compound & symmetry & method & remark & result \\
\hline
BaSi$_{2}$O$_{2}$N$_{2}$ & Cmc2$_{1}$ & r²SCAN & signs depend on the cell's orientation & EO coefficient r42 1.43 pm/V; EO coefficient r51 -0.98 pm/V; EO coefficient r13 -0.66 pm/V; EO coefficient r33 0.28 pm/V; EO coefficient r23 0.07 pm/V \\
intermetallic SrAgBi & P6$_{3}$/mmc & r²SCAN+rVV10 & has imaginary modes; may be too low, without LO-TO splitting & maximum phonon frequency 151 cm^-1 \\